Simulation summary

We ran HSE06 + one-dimensional multiphonon theory on Al on Ga's site next to a vacancy of O in β-Ga2O3 [C2/m] (on the Ga site with 6 O neighbours at a mean 2.00 Å and the O site with 4 Ga neighbours at a mean 2.01 Å, net spin 0 μB at charge +2 and 1 μB at charge +1, in a metastable form at charge +1) (remark: one charge is never the lowest (negative U); it has rearranged away from the named sites; the pair isn't bound at some charges; from an extrapolated curve; near or past the s-wave limit, so it only shows fast capture; such values missed their lab check badly, and real capture can be far faster) and found that its σ_n (direct multiphonon, 300 K, q = +2) is 2.4e-13 cm², its σ_n (direct multiphonon, 150 K, q = +2) is 1.1e-13 cm², its σ_n (direct multiphonon, 450 K, q = +2) is 3.5e-13 cm², its direct multiphonon electron capture coefficient at 300 K for the defect in charge state +2 is 5.4e-06 cm³/s and its local Arrhenius activation energy of the electron-capture cross-section σ_n at about 300 K, trap charge +2 before capture is 0.03 eV.
We ran DD-r²SCAN + one-dimensional multiphonon theory with HSE06 coupling on a W-for-Ga substitution (WGa) in zinc blende GaAs (net spin 2 μB at charge +1 and 1 μB at charge 0) (remark: the spin is unsure; other routes probably dominate; such values missed their lab check badly, and real capture can be far faster) and found that its σ_n (direct multiphonon, 300 K, q = +1) is 2.5e-22 cm².